An O atom (bonded to 1 In, 1 Ga and 1 Zn at 1.83 to 2.06 Å) in amorphous InGaZnO4 of low density (5.53 g/cm³) (defect-free, quenched sample 3) was studied in LAK on r2SCAN geometries (remark: such values missed their lab check; a learned potential made the glass), where its ¹⁷O C_Q equals 5.02 MHz.